Calculated properties

compound; system; theory; remark; result
amorphous phase of Y2Si2O7; reaction Si-O + HF → Si-F + H-O of one molecule with one Si-O bond, at one 1.57 Å bond picked for a low transition state, with the attacked Si bonded to 4 O, and the leaving O to 1 Si and 2 Y at angles of 125° and 140° to the bond, at the transition state; r2SCAN+rVV10; "a learned potential made the glass; other bonds change too; the highest of 2 saddles; the attacked bond doesn't fully break"; "imaginary wavenumber with the rest of the glass held still 205 cm-1; distance from the attacked Si to the leaving O 1.58 Å; distance from the attacked Si to the molecule's F 3.07 Å; distance from the molecule's F to the transferred H 0.99 Å; distance from the leaving O to the transferred H 1.58 Å"
amorphous phase of As2Se3; reaction Se-Se + HF → Se-F + H-Se of one molecule with one Se-Se bond, at one 2.37 Å bond picked as typical, with the attacked Se bonded to 1 Se and 1 As, and the leaving Se to 1 Se and 1 As at an angle of 90° to the bond, at the transition state; r2SCAN+rVV10; "a learned potential made the glass; other bonds change too"; "imaginary wavenumber with the rest of the glass held still 300 cm-1; distance from the attacked Se to the leaving Se 3.71 Å; distance from the attacked Se to the molecule's F 2.10 Å; distance from the molecule's F to the transferred H 1.39 Å; distance from the leaving Se to the transferred H 1.58 Å"